Calculations on Au2 adsorbed on single-layer 1T-SnS$_{2}$ (lowest-energy structure found, unreacted with the surface) with HSE06+D3(BJ)//r²SCAN+rVV10 (remark: the same calculation in r2SCAN+rVV10 missed its lab check) yield an E$_{bind}$ per atom, free-atom reference (positive = stable) of 1.81 eV.
With r²SCAN+rVV10 in VASP, we obtain for Sb4 adsorbed on single-layer 1T-PtSe$_{2}$ (lowest-energy structure found, unreacted with the surface) (remark: this method missed its lab check) an E$_{bind}$ per atom, free-atom reference (positive = stable) of 2.40 eV.